{"formula": "amorphous Ta3N5 with one added Sn atom", "case": "E_F − E_VBM = E_g/2", "xc": "HSE06 on r²SCAN geometries", "remark": "not checked against measurements; a learned potential made the glass", "energetically favoured charge state [e]": 4}
{"formula": "an extra La atom in borosilicate glass with four B to 15 Si", "case": "Fermi level at mid-gap", "xc": "DD-PBE0 on r²SCAN geometries", "remark": "not checked against measurements; the glass is a bond-switching model", "energetically favoured charge state [e]": 1}
{"formula": "interstitial Bi in porous organosilicate glass (SiCOH) (methyl:Si ratio 2:3)", "case": "E_F − E_VBM = E_g/2", "xc": "r²SCAN", "remark": "not checked against measurements; the glass is a bond-switching model", "energetically favoured charge state [e]": 0.00}
{"formula": "amorphous GeO2 with one added Ni atom", "case": "E_F − E_VBM = E_g/2", "xc": "r²SCAN", "remark": "not checked against measurements; a learned potential made the glass", "energetically favoured charge state [e]": 2}